Formula, Symmetry, System, Theory, Density of states within about 0.2 eV of the Fermi level [states/eV per atom]
LuNi₂B₂C, I4/mmm, "(100)-oriented surface, 3.4 Å film", r2SCAN meta-GGA, 0.487
Li₄RhH₄, I4/m, "(001)-oriented surface, 4.0 Å film", revPBE, 0.237
NbNiSi, F-43m, "(110) surface, 6.0 Å film", DFT (PBEsol), 0.557
WSiGe, Cmmm, "(010) surface, 4.0 Å film", DFT (PBE), 0.964